First-principles data

When an O atom (bonded to 3 In and 1 Zn; 3.37 Å from the defect) at interstitial H (charge -1; as H on metal; nearest metals Zn at 1.6 Å, Ga at 2.0 Å, Zn at 3.0 Å, Zn at 3.1 Å and In at 3.2 Å) in low-density a-InGaZnO<sub>4</sub> model with ρ = 5.53 g·cm⁻³ is calculated with r2SCAN meta-GGA (remark: such values missed their lab check; a learned potential made the glass; usually not the lowest form at this charge), the C_Q(¹⁷O) is -2.00 MHz and the η (EFG) is 0.38.